DFT results

Formula	Symmetry	Functional	Result
Li2Ga3SbO8	R-3m	r²SCAN	calculated energy gap 3.67 eV
PaTa6Cl18	R-3	r²SCAN+rVV10	local magnetic moment on Pa 0.93 μB
rhombohedral LaZnPO	R-3m	r²SCAN	B/G ratio 1.82; P-wave velocity VP 5.50 km/s; transverse elastic wave velocity vt 3.10 km/s; average acoustic velocity 3.44 km/s; characteristic Debye temperature Θ 388 K; minimum phonon thermal conductivity 0.93 W/mK
tetragonal Mo2CrB2	P4/mbm	r²SCAN	mean Cr spin moment together with the spin it induces in its surroundings 1.07 μB